First-principles data

| Crystal | System | Method | Remark | Result |
|---|---|---|---|---|
| the reaction HfHNF* → HfHN* + F* on Hf/N-terminated HfN(100) | - | harmonic transition-state theory on RPBE//rev-vdW-DF2 | - | log10 of the forward rate constant in s⁻¹ (200 °C) 0.6; log10 of the forward rate constant in s⁻¹ (300 °C) 2.7; log10 of the forward rate constant in s⁻¹ (400 °C) 4.3; log10 of the backward rate constant in s⁻¹ (300 °C, per site at unit coverages) 4.9 |
| loss of H from Ir(acac)(CO)<sub>2</sub>* to give Ir(CH<sub>3</sub>C(O)CC(CH<sub>3</sub>)O)(CO)<sub>2</sub>* and H* on Ir(211) precovered by NH at 7.7 per nm² | 1.82 nm² cell, acac: acetylacetonate | harmonic transition-state theory on optB88-vdW//rev-vdW-DF2 | the same calculation in rev-vdW-DF2 missed its lab check on clean surfaces' barriers; it may split as it lands; the barrier may be far too high, as the path may not begin at the reactant's lowest pose; may be too fast, as any rise to the separated fragments isn't counted | log10 of the forward rate constant in s⁻¹ (200 °C) 7.2; log10 of the forward rate constant in s⁻¹ (300 °C) 8.5; log10 of the forward rate constant in s⁻¹ (400 °C) 9.3 |
| Ru(CH<sub>2</sub>CHCHCH<sub>2</sub>)(CO)<sub>3</sub>(a) → Ru(CH<sub>2</sub>CHCHCH)(CO)<sub>3</sub>(a) + H(a) on the Ru(0001) facet | - | harmonic transition-state theory on r2SCAN+rVV10//rev-vdW-DF2 | the same calculation in rev-vdW-DF2 missed its lab check on barriers; a ligand is bound by another atom than usual | log10 of the forward rate constant in s⁻¹ (200 °C) 11.2; log10 of the forward rate constant in s⁻¹ (300 °C) 11.5; log10 of the forward rate constant in s⁻¹ (400 °C) 11.8; log10 of the backward rate constant in s⁻¹ (300 °C, per site at unit coverages) 7.3 |
| the reaction Al(C2H5)(acac)* → Al(C2H5)* + acac* on Al/Cu-terminated η2-CuAl(001) (axes b < c < a) | acac: acetylacetonate | harmonic transition-state theory on optB88-vdW//rev-vdW-DF2 | the same calculation in rev-vdW-DF2 missed its lab check on barriers | log10 of the forward rate constant in s⁻¹ (200 °C) -4.0; log10 of the forward rate constant in s⁻¹ (300 °C) -0.6; log10 of the forward rate constant in s⁻¹ (400 °C) 1.8; log10 of the backward rate constant in s⁻¹ (300 °C, per site at unit coverages) 7.5 |